ordered Au₂Ga₀.₅Al₀.₅ (space group P2₁/c) by DFT-r2SCAN -> number of 3p electrons per aluminum atom in filled states 2.4, occupied Al 3p band center relative to the Fermi level -4.35 eV
Ni₂TiZn (space group P4/mmm) by DFT-r2SCAN -> number of 3d electrons per titanium atom in filled states 3.0, occupied Ti 3d band center relative to the Fermi level -2.63 eV, number of 3d electrons per nickel atom in filled states 8.9, occupied Ni 3d band center relative to the Fermi level -2.34 eV, number of 3d electrons per zinc atom in filled states 10, occupied Zn 3d band center relative to the Fermi level -7.51 eV
Au₃Pt (space group R3̄m) by DFT-r2SCAN -> number of 5d electrons per platinum atom in filled states 9.1, occupied Pt 5d band center relative to the Fermi level -2.72 eV, number of 5d electrons per gold atom in filled states 9.7, occupied Au 5d band center relative to the Fermi level -4.31 eV
Bi₂CsInK₂ (space group Ibam) by r2SCAN+rVV10 -> number of 5p electrons per indium atom in filled states 1.9, number of 6s electrons per bismuth atom in filled states 1.7, normalized first moment of the occupied Bi 6s projected density of states about the VBM -9.91 eV, number of 6p electrons per bismuth atom in filled states 4.1, normalized first moment of the occupied Bi 6p projected density of states about the VBM -1.03 eV
ThTl (space group Pbcm) by DFT-r2SCAN -> number of 6d electrons per thorium atom in filled states 2.8, occupied Th 6d band center relative to the Fermi level -1.63 eV, number of 5f electrons per thorium atom in filled states 0.4, occupied Th 5f band center relative to the Fermi level -1.05 eV, number of 6s electrons per thallium atom in filled states 1.3, occupied Tl 6s band center relative to the Fermi level -6.63 eV
Cl₇CsTl₂Zn₂ (space group R32) by r2SCAN+rVV10 -> number of 5p electrons per cesium atom in filled states 6.0, normalized first moment of the occupied Cs 5p projected density of states about the VBM -5.99 eV, number of 6s electrons per thallium atom in filled states 1.9, normalized first moment of the occupied Tl 6s projected density of states about the VBM -2.76 eV, number of 6p electrons per thallium atom in filled states 0.8, number of 3d electrons per zinc atom in filled states 10
MoRhPt2 (space group Pmm2) by DFT-r2SCAN -> number of 4d electrons per molybdenum atom in filled states 5.1, occupied Mo 4d band center relative to the Fermi level -3.10 eV, number of 4d electrons per rhodium atom in filled states 8.2, occupied Rh 4d band center relative to the Fermi level -2.98 eV, number of 5d electrons per platinum atom in filled states 8.9, occupied Pt 5d band center relative to the Fermi level -3.83 eV
CuNi₃ (space group Pmmn) by DFT-r2SCAN -> number of 3d electrons per nickel atom in filled states 8.8, occupied Ni 3d band center relative to the Fermi level -2.07 eV, number of 3d electrons per copper atom in filled states 9.7, occupied Cu 3d band center relative to the Fermi level -3.04 eV
BiCuS (space group Pnma) by DFT-r2SCAN -> number of 6s electrons per bismuth atom in filled states 1.9, occupied Bi 6s band center relative to the Fermi level -11.36 eV, number of 6p electrons per bismuth atom in filled states 2.9, occupied Bi 6p band center relative to the Fermi level -3.49 eV, number of 3d electrons per copper atom in filled states 9.7, occupied Cu 3d band center relative to the Fermi level -2.60 eV
elpasolite Cl₆Cs₂EuLi by r2SCAN+rVV10 -> number of 5p electrons per cesium atom in filled states 6.0, normalized first moment of the occupied Cs 5p projected density of states about the VBM -5.93 eV, number of 5d electrons per europium atom in filled states 1.8, number of 4f electrons per europium atom in filled states 6.3, normalized first moment of the occupied Eu 4f projected density of states about the VBM -1.00 eV, number of 3p electrons per chlorine atom in filled states 5.6
GaO₂Pd (space group R3̄m) by DFT-r2SCAN -> number of 2p electrons per oxygen atom in filled states 4.9, occupied O 2p band center relative to the Fermi level -4.91 eV
AsPtY (space group P6₃/mmc) by DFT-r2SCAN -> number of 4p electrons per arsenic atom in filled states 3.8, occupied As 4p band center relative to the Fermi level -3.97 eV